Calculated properties

When the reaction Si-O + HCl → Si-Cl + H-O of one molecule with one Si-O bond in SiOCN glass (H atomic fraction 11%, model stoichiometry Si40O40N18C10H14) (at one 1.62 Å bond picked as typical, with the attacked Si bonded to 3 O and 1 N, and the leaving O to 2 Si at an angle of 120° to the bond) is calculated with rev-vdW-DF2 on r2SCAN+rVV10 geometries (remark: not checked against measurements; the glass is a bond-switching model), the energy of the pre-reaction complex relative to the gas-phase molecule and the bare glass is -0.14 eV. We ran r2SCAN+rVV10 on the reaction Y-O + NH3 → Y-NH2 + H-O of one molecule with one Y-O bond in amorphous Y2O3 (at one 2.16 Å bond picked as typical, with the attacked Y bonded to 6 O, and the leaving O to 4 Y at angles of 87°, 100° and 105° to the bond) (remark: not checked against measurements; a learned potential made the glass; other bonds change too; the search is unsure in glasses with a metal; includes a lasting rearrangement of the glass) and found that its energy of the pre-reaction complex relative to the gas-phase molecule and the bare glass is 1.51 eV. We ran PBE0-D3(BJ) on r2SCAN+rVV10 geometries on the reaction Si-O + H2S → Si-SH + H-O of one molecule with one Si-O bond in H-free a-SiO_xC_y with 9 at.% C (cell composition Si42C10O64) (at one 1.67 Å bond picked for a low transition state and for a low product, with the attacked Si bonded to 4 O, and the leaving O to 2 Si at an angle of 133° to the bond) (remark: not checked against measurements; the glass is a bond-switching model) and found that its energy of the pre-reaction complex relative to the gas-phase molecule and the bare glass is -0.50 eV. When the reaction La-O + H2 → La-H + H-O of one molecule with one La-O bond in La2Si2O7 in the amorphous state (at one 2.64 Å bond picked as typical, with the attacked La bonded to 8 O, and the leaving O to 1 Si and 3 La at angles of 94°, 98° and 113° to the bond) is calculated with r2SCAN on r2SCAN+rVV10 geometries (remark: not checked against measurements; a learned potential made the glass; the search is unsure in glasses with a metal), the energy of the pre-reaction complex relative to the gas-phase molecule and the bare glass is 0.16 eV. When the reaction Sn-O + H2 → Sn-H + H-O of one molecule with one Sn-O bond in amorphous SnO2 (at one 2.03 Å bond picked as typical, with the attacked Sn bonded to 6 O, and the leaving O to 3 Sn at angles of 107° and 127° to the bond) is calculated with r2SCAN+rVV10 (remark: not checked against measurements; a learned potential made the glass; the search is unsure in glasses with a metal), the energy of the pre-reaction complex relative to the gas-phase molecule and the bare glass is 0.36 eV. We ran r2SCAN+rVV10 on the reaction Ga-O + HF → Ga-F + H-O of one molecule with one Ga-O bond in Ga2O3 in the amorphous state (at one 1.79 Å bond picked for a low transition state, with the attacked Ga bonded to 4 O, and the leaving O to 2 Ga at an angle of 103° to the bond) (remark: not checked against measurements; a learned potential made the glass; the search is unsure in glasses with a metal) and found that its energy of the pre-reaction complex relative to the gas-phase molecule and the bare glass is -0.84 eV. When the reaction Si-Si + H2S → Si-SH + H-Si of one molecule with one Si-Si bond in amorphous Si:H at 10 at.% H concentration (cell composition H12Si108) (at one 2.39 Å bond picked for a low transition state, with the attacked Si bonded to 4 Si, and the leaving Si to 4 Si at angles of 94°, 120° and 124° to the bond) is calculated with PBE0-D3(BJ) on r2SCAN+rVV10 geometries (remark: not checked against measurements; a learned potential made the glass; some cells of the glass have a lower form), the energy of the pre-reaction complex relative to the gas-phase molecule and the bare glass is -0.25 eV. When the reaction Ta-O + H2S → Ta-SH + H-O of one molecule with one Ta-O bond in Ta2O5 in the amorphous state (at one 2.02 Å bond picked as typical, with the attacked Ta bonded to 6 O, and the leaving O to 2 Ta at an angle of 167° to the bond) is calculated with r2SCAN+rVV10 (remark: not checked against measurements; a learned potential made the glass; other bonds change too; the search is unsure in glasses with a metal), the energy of the pre-reaction complex relative to the gas-phase molecule and the bare glass is 0.94 eV. When the reaction Si-O + NH3 → Si-NH2 + H-O of one molecule with one Si-O bond in ZrSiO4 in the amorphous state (at one 1.64 Å bond picked for a low transition state, with the attacked Si bonded to 4 O, and the leaving O to 1 Si and 2 Zr at angles of 100° and 137° to the bond) is calculated with PBE0-D3(BJ) on r2SCAN+rVV10 geometries (remark: not checked against measurements; a learned potential made the glass; other bonds change too; the search is unsure in glasses with a metal), the energy of the pre-reaction complex relative to the gas-phase molecule and the bare glass is -1.03 eV. When the reaction Nb-O + HF → Nb-F + H-O of one molecule with one Nb-O bond in Nb2O5 in the amorphous state (at one 2 Å bond picked as typical, with the attacked Nb bonded to 6 O, and the leaving O to 2 Nb at an angle of 163° to the bond) is calculated with r2SCAN on r2SCAN+rVV10 geometries (remark: not checked against measurements; a learned potential made the glass; other bonds change too; the search is unsure in glasses with a metal), the energy of the pre-reaction complex relative to the gas-phase molecule and the bare glass is -0.67 eV. When the reaction W-O + NH3 → W-NH2 + H-O of one molecule with one W-O bond in amorphous WO3 (at one 1.83 Å bond picked for a low product, with the attacked W bonded to 6 O, and the leaving O to 2 W at an angle of 112° to the bond) is calculated with r2SCAN on r2SCAN+rVV10 geometries (remark: not checked against measurements; a learned potential made the glass; other bonds change too; its cells are open ones, with large voids; the search is unsure in glasses with a metal), the energy of the pre-reaction complex relative to the gas-phase molecule and the bare glass is -1.21 eV. We ran PBE0-D3(BJ) on r2SCAN+rVV10 geometries on the reaction Se-Se + H2O → Se-OH + H-Se of one molecule with one Se-Se bond in As2Se3 in the amorphous state (at one 2.31 Å bond picked as typical, with the attacked Se bonded to 1 Se and 1 As, and the leaving Se to 1 Se and 1 As at an angle of 103° to the bond) (remark: not checked against measurements; a learned potential made the glass) and found that its energy of the pre-reaction complex relative to the gas-phase molecule and the bare glass is -0.57 eV. We ran r2SCAN+rVV10 on the reaction Sn-O + H2 → Sn-H + H-O of one molecule with one Sn-O bond in ZnSnO3 in the amorphous state (at one 2 Å bond picked as typical, with the attacked Sn bonded to 5 O, and the leaving O to 2 Sn and 1 Zn at angles of 126° and 132° to the bond) (remark: not checked against measurements; a learned potential made the glass; the search is unsure in glasses with a metal) and found that its energy of the pre-reaction complex relative to the gas-phase molecule and the bare glass is 0.36 eV. We ran PBE0-D3(BJ) on r2SCAN+rVV10 geometries on the reaction Y-O + NH3 → Y-NH2 + H-O of one molecule with one Y-O bond in Y2Si2O7 in the amorphous state (at one 2.37 Å bond picked as typical, with the attacked Y bonded to 7 O, and the leaving O to 1 Si and 2 Y at angles of 87° and 129° to the bond) (remark: not checked against measurements; a learned potential made the glass; other bonds change too; the search is unsure in glasses with a metal) and found that its energy of the pre-reaction complex relative to the gas-phase molecule and the bare glass is 1.66 eV. When the reaction Ti-O + H2 → Ti-H + H-O of one molecule with one Ti-O bond in SrTiO3 in the amorphous state (at one 1.99 Å bond picked as typical, with the attacked Ti bonded to 5 O, and the leaving O to 2 Ti and 2 Sr at angles of 86°, 97° and 101° to the bond) is calculated with r2SCAN+rVV10 (remark: not checked against measurements; a learned potential made the glass; the search is unsure in glasses with a metal), the energy of the pre-reaction complex relative to the gas-phase molecule and the bare glass is 0.51 eV. We ran rev-vdW-DF2 on r2SCAN+rVV10 geometries on the reaction S-S + HBr → S-Br + H-S of one molecule with one S-S bond in GeS2 in the amorphous state (at one 2.06 Å bond picked for a low product, with the attacked S bonded to 1 S and 1 Ge, and the leaving S to 1 S and 1 Ge at an angle of 114° to the bond) (remark: not checked against measurements; a learned potential made the glass) and found that its energy of the pre-reaction complex relative to the gas-phase molecule and the bare glass is -0.52 eV. We ran r2SCAN+rVV10 on the reaction Si-Si + H2 → Si-H + H-Si of one molecule with one Si-Si bond in amorphous SiOₓ with x = 1.5 (modelled as Si44O66) (at one 2.36 Å bond picked for a low transition state and for a low product, with the attacked Si bonded to 2 O and 2 Si, and the leaving Si to 2 O and 2 Si at angles of 100°, 101° and 108° to the bond) (remark: not checked against measurements; the glass is a bond-switching model) and found that its energy of the pre-reaction complex relative to the gas-phase molecule and the bare glass is 0.33 eV. When the reaction Si-CH3 + HBr → Si-Br + CH4 of one molecule with one Si-CH3 bond in organosilica glass (SiCOH) with equimolar CH3 and Si (model composition Si22C22O33H66) (at one 1.84 Å bond picked as typical, with the attacked Si bonded to O at 1.63, O at 1.63, O at 1.63 and C at 1.84 Å, and the leaving C to 3 H and 1 Si at angles of 111°, 111° and 111° to the bond) is calculated with r2SCAN on r2SCAN+rVV10 geometries (remark: not checked against measurements; the glass is a bond-switching model), the energy of the pre-reaction complex relative to the gas-phase molecule and the bare glass is 0.14 eV. We ran rev-vdW-DF2 on r2SCAN+rVV10 geometries on the reaction Si-O + CH3OH → Si-OCH3 + H-O of one molecule with one Si-O bond in HfSiO4 in the amorphous state (at one 1.66 Å bond picked as typical, with the attacked Si bonded to 4 O, and the leaving O to 1 Si and 2 Hf at angles of 100° and 101° to the bond) (remark: not checked against measurements; a learned potential made the glass; other bonds change too; the search is unsure in glasses with a metal) and found that its energy of the pre-reaction complex relative to the gas-phase molecule and the bare glass is -0.22 eV. We ran r2SCAN on r2SCAN+rVV10 geometries on the reaction Si-N + CH3OH → Si-OCH3 + H-N of one molecule with one Si-N bond in Si2N2O in the amorphous state (at one 1.69 Å bond picked as typical, with the attacked Si bonded to 1 O and 3 N, and the leaving N to 3 Si at angles of 90° and 156° to the bond) (remark: not checked against measurements; a learned potential made the glass; other bonds change too) and found that its energy of the pre-reaction complex relative to the gas-phase molecule and the bare glass is 1.99 eV. When the reaction Mg-O + NH3 → Mg-NH2 + H-O of one molecule with one Mg-O bond in MgSiO3 in the amorphous state (at one 1.97 Å bond picked for a low transition state, with the attacked Mg bonded to 4 O, and the leaving O to 1 Si and 2 Mg at angles of 91° and 141° to the bond) is calculated with rev-vdW-DF2 on r2SCAN+rVV10 geometries (remark: not checked against measurements; a learned potential made the glass; other bonds change too; the search is unsure in glasses with a metal), the energy of the pre-reaction complex relative to the gas-phase molecule and the bare glass is -0.73 eV. When the reaction Ge-Se + HBr → Ge-Br + H-Se of one molecule with one Ge-Se bond in GeSe2 in the amorphous state (at one 2.5 Å bond picked for a low transition state, with the attacked Ge bonded to 3 Se, and the leaving Se to 2 Ge at an angle of 93° to the bond) is calculated with r2SCAN+rVV10 (remark: not checked against measurements; a learned potential made the glass), the energy of the pre-reaction complex relative to the gas-phase molecule and the bare glass is -0.43 eV. We ran rev-vdW-DF2 on r2SCAN+rVV10 geometries on the reaction Si-C + HCl → Si-Cl + H-C of one molecule with one Si-C bond in hydrogenated amorphous silicon carbide (SiC:H) with 42% H (modelled as Si40C44H60) (at one 1.92 Å bond picked as typical, with the attacked Si bonded to 4 C, and the leaving C to 2 H and 2 Si at angles of 103°, 109° and 120° to the bond) (remark: not checked against measurements; the glass is a bond-switching model) and found that its energy of the pre-reaction complex relative to the gas-phase molecule and the bare glass is 2.35 eV. We ran r2SCAN+rVV10 on the reaction Al-O + NH3 → Al-NH2 + H-O of one molecule with one Al-O bond in amorphous LaAlO3 (at one 1.78 Å bond picked for a low transition state and for a low product, with the attacked Al bonded to 4 O, and the leaving O to 3 Al and 1 La at angles of 91°, 92° and 175° to the bond) (remark: not checked against measurements; a learned potential made the glass; the search is unsure in glasses with a metal) and found that its energy of the pre-reaction complex relative to the gas-phase molecule and the bare glass is -0.92 eV. We ran r2SCAN+rVV10 on the reaction Si-Si + HBr → Si-Br + H-Si of one molecule with one Si-Si bond in a-SiO_x with x = 1.75 (simulation cell: Si40O70) (at one 2.35 Å bond picked as typical, with the attacked Si bonded to 3 O and 1 Si, and the leaving Si to 3 O and 1 Si at angles of 106°, 109° and 117° to the bond) (remark: not checked against measurements; the glass is a bond-switching model) and found that its energy of the pre-reaction complex relative to the gas-phase molecule and the bare glass is -0.15 eV. We ran r2SCAN on r2SCAN+rVV10 geometries on the reaction Si-O + CH3OH → Si-OCH3 + H-O of one molecule with one Si-O bond in phosphorus-doped oxide (PSG) with 1 P per 8 Si (Si32P4O74 cell) (at one 1.61 Å bond picked as typical, with the attacked Si bonded to 4 O, and the leaving O to 2 Si at an angle of 162° to the bond) (remark: not checked against measurements; the glass is a bond-switching model) and found that its energy of the pre-reaction complex relative to the gas-phase molecule and the bare glass is -0.15 eV. When the reaction Ti-O + CH3OH → Ti-OCH3 + H-O of one molecule with one Ti-O bond in TiO2 in the amorphous state (at one 2.08 Å bond picked for a low transition state, with the attacked Ti bonded to 5 O, and the leaving O to 2 Ti at an angle of 143° to the bond) is calculated with r2SCAN+rVV10 (remark: not checked against measurements; a learned potential made the glass; the search is unsure in glasses with a metal), the energy of the pre-reaction complex relative to the gas-phase molecule and the bare glass is -0.16 eV. When the reaction Si-O + CH3OH → Si-OCH3 + H-O of one molecule with one Si-O bond in SiO2 glass with six Si atoms per OH group (represented by Si36O75H6) (at one 1.61 Å bond picked for a low product, with the attacked Si bonded to 4 O, and the leaving O to 2 Si at an angle of 141° to the bond) is calculated with PBE0-D3(BJ) on r2SCAN+rVV10 geometries (remark: not checked against measurements; the glass is a bond-switching model), the energy of the pre-reaction complex relative to the gas-phase molecule and the bare glass is -0.23 eV. We ran r2SCAN on r2SCAN+rVV10 geometries on the reaction P-O + H2S → P-SH + H-O of one molecule with one P-O bond in borophosphosilicate glass (Si28B6P4O75, B:P:Si = 3:2:14) (at one 1.57 Å bond picked for a low transition state and for a low product, with the attacked P bonded to 4 O, and the leaving O to 1 P and 1 Si at an angle of 151° to the bond) (remark: not checked against measurements; the glass is a bond-switching model) and found that its energy of the pre-reaction complex relative to the gas-phase molecule and the bare glass is 0.00 eV. We ran PBE0-D3(BJ) on r2SCAN+rVV10 geometries on the reaction Si-H + H2 → Si-H + H2 of one molecule with one Si-H bond in silicon-rich hydrogenated amorphous silicon nitride (SiN:H) with 13% H (modelled as Si52N56H16) (at one 1.46 Å bond picked as typical, with the attacked Si bonded to 1 H, 2 N and 1 Si, and the leaving H to 1 Si) (remark: not checked against measurements; the glass is a bond-switching model) and found that its energy of the pre-reaction complex relative to the gas-phase molecule and the bare glass is -0.04 eV. When the reaction B-O + HCl → B-Cl + H-O of one molecule with one B-O bond in borosilicate glass with four B to 15 Si (modelled as Si30B8O72) (at one 1.36 Å bond picked as typical, with the attacked B bonded to 3 O, and the leaving O to 1 B and 1 Si at an angle of 149° to the bond) is calculated with rev-vdW-DF2 on r2SCAN+rVV10 geometries (remark: not checked against measurements; the glass is a bond-switching model), the energy of the pre-reaction complex relative to the gas-phase molecule and the bare glass is -0.21 eV. We ran r2SCAN+rVV10 on the reaction C=C + NH3 → C(NH2)-CH of one molecule with one C=C bond in hydrogenated amorphous carbon (a-C:H, 36 at.% H, C96H54 cell) (at one 1.34 Å bond picked as typical, with the attacked C bonded to 1 H and 2 C, and the double bond's other C to 3 C at angles of 117° and 126° to the bond) (remark: not checked against measurements; the glass is a bond-switching model) and found that its energy of the pre-reaction complex relative to the gas-phase molecule and the bare glass is 0.62 eV.